Relaxed structures from a DFT study of the reaction AlCl3(g) + NH2* → NH(AlCl2)* + HCl(g) (exchange with a surface group; the two bonds swap partners) at a surface In atom on otherwise clean InN(10-10)

They can include metastable forms and reference structures, such as a clean host or a free molecule. Learned potentials proposed many of the starting structures, and made any amorphous part.

A slab (AlCl3H19In48N49), relaxed in r2SCAN+rVV10 with the first 48 atoms held:
120
Lattice="14.1508 0 0 0 11.4112 0 0 0 27.5" pbc="T T F"
H 0 5.147 6
H 3.538 5.147 6
H 7.075 5.147 6
H 10.613 5.147 6
H 0 10.852 6
H 3.538 10.852 6
H 7.075 10.852 6
H 10.613 10.852 6
H 0 2.487 6.701
H 3.538 2.487 6.701
H 7.075 2.487 6.701
H 10.613 2.487 6.701
H 0 8.193 6.701
H 3.538 8.193 6.701
H 7.075 8.193 6.701
H 10.613 8.193 6.701
In 0 0 7.658
In 3.538 0 7.658
In 7.075 0 7.658
In 10.613 0 7.658
N 0 2.165 7.658
N 3.538 2.165 7.658
N 7.075 2.165 7.658
N 10.613 2.165 7.658
In 0 5.706 7.658
In 3.538 5.706 7.658
In 7.075 5.706 7.658
In 10.613 5.706 7.658
N 0 7.87 7.658
N 3.538 7.87 7.658
N 7.075 7.87 7.658
N 10.613 7.87 7.658
In 1.769 2.853 8.68
In 5.307 2.853 8.68
In 8.844 2.853 8.68
In 12.382 2.853 8.68
N 1.769 5.018 8.68
N 5.307 5.018 8.68
N 8.844 5.018 8.68
N 12.382 5.018 8.68
In 1.769 8.558 8.68
In 5.307 8.558 8.68
In 8.844 8.558 8.68
In 12.382 8.558 8.68
N 1.769 10.723 8.68
N 5.307 10.723 8.68
N 8.844 10.723 8.68
N 12.382 10.723 8.68
N 1.757 2.132 10.678
N 5.312 2.128 10.688
N 8.831 2.149 10.73
N 12.407 2.142 10.726
In 8.848 5.647 10.739
In 12.383 5.645 10.743
In 1.755 5.654 10.727
In 5.318 5.671 10.716
N 1.763 7.83 10.698
N 5.311 7.846 10.709
N 8.84 7.832 10.71
N 12.376 7.831 10.698
In 1.764 11.377 10.716
In 5.304 11.365 10.731
In 8.852 11.377 10.735
In 12.388 11.373 10.738
In 10.625 2.843 11.719
In 3.528 2.854 11.665
N 3.553 5.016 11.73
In 3.525 8.528 11.697
In 10.616 8.547 11.705
In 14.146 8.541 11.694
In 7.078 8.569 11.701
N 3.52 10.671 11.733
In 0.044 2.842 11.766
In 7.039 2.828 11.753
N 0.003 4.994 11.765
N 7.063 4.989 11.767
N 10.61 5 11.778
N 0.018 10.702 11.774
N 7.078 10.722 11.766
N 10.618 10.705 11.765
N 3.5 2.122 13.631
N 14.131 7.788 13.741
In 3.54 0 13.772
In 14.14 0.004 13.842
N 10.626 2.121 13.812
In 3.473 5.64 13.8
In 7.116 5.662 13.829
N 3.54 7.814 13.801
N 7.056 7.821 13.795
N 10.616 7.811 13.796
N 0.114 2.149 13.853
N 7.004 2.162 13.873
In 0.018 5.61 13.891
In 10.628 5.647 13.902
In 7.089 11.407 13.876
In 10.627 11.372 13.885
In 8.844 8.704 14.545
In 5.296 8.758 14.532
In 8.838 2.987 14.573
In 12.441 2.953 14.595
In 1.73 8.53 14.627
In 12.398 8.688 14.563
N 5.302 4.95 14.739
In 5.158 2.784 14.811
N 1.786 5.021 14.843
N 8.837 5.018 14.836
N 12.389 4.984 14.825
N 1.795 10.666 14.816
N 8.846 10.726 14.811
N 12.407 10.715 14.8
N 5.287 10.777 14.764
In 1.918 2.933 14.893
H 5.277 5.277 15.707
N 3.654 2.66 16.412
Al 1.651 10.846 16.629
H 3.664 1.788 16.941
Cl 0.471 1.176 17.146
H 3.658 3.407 17.104
Cl 0.761 8.826 17.119
Cl 3.443 10.87 17.778

A slab (AlCl3H19In48N49), relaxed in r2SCAN+rVV10 with the first 48 atoms held:
120
Lattice="14.1508 0 0 0 11.4112 0 0 0 27.5" pbc="T T F"
H 0 5.147 6
H 3.538 5.147 6
H 7.075 5.147 6
H 10.613 5.147 6
H 0 10.852 6
H 3.538 10.852 6
H 7.075 10.852 6
H 10.613 10.852 6
H 0 2.487 6.701
H 3.538 2.487 6.701
H 7.075 2.487 6.701
H 10.613 2.487 6.701
H 0 8.193 6.701
H 3.538 8.193 6.701
H 7.075 8.193 6.701
H 10.613 8.193 6.701
In 0 0 7.658
In 3.538 0 7.658
In 7.075 0 7.658
In 10.613 0 7.658
N 0 2.165 7.658
N 3.538 2.165 7.658
N 7.075 2.165 7.658
N 10.613 2.165 7.658
In 0 5.706 7.658
In 3.538 5.706 7.658
In 7.075 5.706 7.658
In 10.613 5.706 7.658
N 0 7.87 7.658
N 3.538 7.87 7.658
N 7.075 7.87 7.658
N 10.613 7.87 7.658
In 1.769 2.853 8.68
In 5.307 2.853 8.68
In 8.844 2.853 8.68
In 12.382 2.853 8.68
N 1.769 5.018 8.68
N 5.307 5.018 8.68
N 8.844 5.018 8.68
N 12.382 5.018 8.68
In 1.769 8.558 8.68
In 5.307 8.558 8.68
In 8.844 8.558 8.68
In 12.382 8.558 8.68
N 1.769 10.723 8.68
N 5.307 10.723 8.68
N 8.844 10.723 8.68
N 12.382 10.723 8.68
N 1.757 2.131 10.678
N 5.313 2.128 10.688
N 8.831 2.149 10.73
N 12.406 2.142 10.726
In 8.848 5.646 10.739
In 12.383 5.645 10.743
In 1.755 5.654 10.727
In 5.318 5.671 10.717
N 1.764 7.83 10.699
N 5.312 7.846 10.709
N 8.841 7.832 10.71
N 12.376 7.831 10.698
In 1.764 11.376 10.716
In 5.303 11.365 10.732
In 8.851 11.376 10.735
In 12.388 11.373 10.737
In 10.624 2.843 11.719
In 3.527 2.853 11.664
N 3.553 5.015 11.731
In 3.526 8.527 11.698
In 10.617 8.547 11.707
In 14.145 8.539 11.694
In 7.079 8.568 11.701
N 3.519 10.67 11.734
In 0.044 2.842 11.765
In 7.039 2.828 11.753
N 0.003 4.993 11.764
N 7.063 4.989 11.767
N 10.609 4.999 11.778
N 0.017 10.701 11.773
N 7.077 10.722 11.766
N 10.618 10.704 11.764
N 3.499 2.121 13.63
N 14.132 7.786 13.741
In 14.14 0.003 13.839
N 10.625 2.119 13.811
In 3.474 5.638 13.801
In 7.115 5.661 13.829
N 3.543 7.812 13.802
N 7.056 7.82 13.795
N 10.619 7.811 13.798
In 3.537 11.41 13.774
N 0.114 2.148 13.852
N 7.005 2.16 13.873
In 0.018 5.607 13.89
In 10.629 5.647 13.902
In 7.088 11.405 13.876
In 10.625 11.369 13.884
In 8.846 8.701 14.547
In 5.298 8.757 14.536
In 8.838 2.986 14.573
In 12.44 2.95 14.596
In 1.732 8.527 14.626
In 12.403 8.687 14.567
N 5.302 4.947 14.742
In 5.159 2.781 14.811
N 1.786 5.02 14.842
N 8.837 5.017 14.834
N 12.389 4.981 14.823
N 1.793 10.662 14.819
N 8.845 10.723 14.81
N 12.406 10.715 14.797
N 5.285 10.776 14.766
In 1.918 2.932 14.893
H 5.278 5.275 15.709
N 3.656 2.648 16.41
Al 1.632 10.84 16.631
H 3.667 1.764 16.92
Cl 0.471 1.184 17.145
H 3.663 3.377 17.12
Cl 0.717 8.832 17.11
Cl 3.417 10.853 17.789

A slab (AlCl2H18In48N49), relaxed in r2SCAN+rVV10 with the first 48 atoms held:
118
Lattice="14.1508 0 0 0 11.4112 0 0 0 27.5" pbc="T T F"
H 0 5.147 6
H 3.538 5.147 6
H 7.075 5.147 6
H 10.613 5.147 6
H 0 10.852 6
H 3.538 10.852 6
H 7.075 10.852 6
H 10.613 10.852 6
H 0 2.487 6.701
H 3.538 2.487 6.701
H 7.075 2.487 6.701
H 10.613 2.487 6.701
H 0 8.193 6.701
H 3.538 8.193 6.701
H 7.075 8.193 6.701
H 10.613 8.193 6.701
In 0 0 7.658
In 3.538 0 7.658
In 7.075 0 7.658
In 10.613 0 7.658
N 0 2.165 7.658
N 3.538 2.165 7.658
N 7.075 2.165 7.658
N 10.613 2.165 7.658
In 0 5.706 7.658
In 3.538 5.706 7.658
In 7.075 5.706 7.658
In 10.613 5.706 7.658
N 0 7.87 7.658
N 3.538 7.87 7.658
N 7.075 7.87 7.658
N 10.613 7.87 7.658
In 1.769 2.853 8.68
In 5.307 2.853 8.68
In 8.844 2.853 8.68
In 12.382 2.853 8.68
N 1.769 5.018 8.68
N 5.307 5.018 8.68
N 8.844 5.018 8.68
N 12.382 5.018 8.68
In 1.769 8.558 8.68
In 5.307 8.558 8.68
In 8.844 8.558 8.68
In 12.382 8.558 8.68
N 1.769 10.723 8.68
N 5.307 10.723 8.68
N 8.844 10.723 8.68
N 12.382 10.723 8.68
N 1.789 2.143 10.713
N 5.3 2.131 10.69
N 8.839 2.135 10.699
N 12.382 2.135 10.707
In 1.771 5.656 10.74
In 5.307 5.672 10.72
In 8.85 5.656 10.735
In 12.383 5.655 10.744
N 1.783 7.837 10.717
N 5.303 7.842 10.703
N 8.846 7.833 10.702
N 12.381 7.837 10.713
In 1.758 11.37 10.726
In 5.306 11.368 10.717
In 8.844 11.367 10.731
In 12.372 11.364 10.731
In 0.007 2.845 11.7
In 10.606 2.844 11.705
In 3.568 2.855 11.733
In 7.056 2.85 11.697
In 3.551 8.535 11.735
In 7.076 8.534 11.703
In 10.606 8.545 11.717
In 0.005 8.55 11.71
N 3.541 10.687 11.725
N 7.063 10.688 11.742
N 14.142 10.704 11.746
N 0.007 5.001 11.774
N 3.558 5.015 11.781
N 7.06 5.007 11.758
N 10.61 5.001 11.778
N 10.607 10.7 11.758
N 7.055 2.15 13.722
In 3.465 0.014 13.763
In 7.105 0.008 13.795
N 10.614 2.112 13.787
N 14.149 2.119 13.784
N 3.582 2.163 13.792
In 7.113 5.632 13.838
N 0.019 7.818 13.8
N 7.069 7.794 13.767
N 10.584 7.818 13.81
In 3.521 5.634 13.867
In 0.009 5.66 13.898
In 10.6 5.658 13.903
N 3.588 7.806 13.851
In 10.605 11.365 13.873
In 14.115 11.371 13.86
In 8.818 2.949 14.562
In 1.784 2.968 14.561
In 12.378 3 14.554
In 1.791 8.705 14.581
In 8.808 8.705 14.602
In 12.378 8.683 14.555
In 5.359 8.648 14.675
N 1.752 10.732 14.733
N 5.256 10.752 14.708
N 5.321 4.881 14.824
N 1.78 4.998 14.839
N 8.833 4.98 14.837
N 12.382 5.022 14.824
N 8.821 10.737 14.783
N 12.366 10.706 14.811
In 5.354 2.703 14.954
H 5.336 5.246 15.78
Al 5.253 11.19 16.505
N 5.72 1.511 16.63
Cl 6.487 9.145 17.006
H 5.638 1.992 17.519
Cl 3.546 10.575 17.648
